Within DFT-LDA, a bilayer of HfSSe (S-Hf-Se from the bottom) on HfSSe (Se-Hf-S from the bottom) midway between AcB CbA and AcB AcB stacking (sites labeled bottom to top, uppercase for anions and lowercase for cations) (remark: not checked against measurements) is found to have a total energy minus that of the AcB CbA stacking of -5.33 meV per unit cell and a distance from the top atomic plane of the lower layer to the bottom atomic plane of the upper layer of 2.986 Å.
a bilayer of BiTeBr (Te-Bi-Br from the bottom) on BiTeBr (Br-Bi-Te from the bottom) with its upper layer shifted 1/6 of the cell's long diagonal from AcB BaC stacking (sites lettered from the bottom, anions in capitals, AcB CbA is at 1/3) was studied in r²SCAN+rVV10 (remark: not checked against measurements), where its total energy minus that of the AcB CbA stacking equals 56.47 meV per unit cell and its distance from the top atomic plane of the lower layer to the bottom atomic plane of the upper layer equals 3.788 Å.